Calculated properties

Q: What does r2SCAN meta-GGA give for Cs2TlF6 in Fm-3m?
A: The E_f is -2.23 eV per atom.

Q: What does r2SCAN meta-GGA give for KCu2H3P2O8F2 in C2/m?
A: The magnetization M is 0.00 μ_B/atom.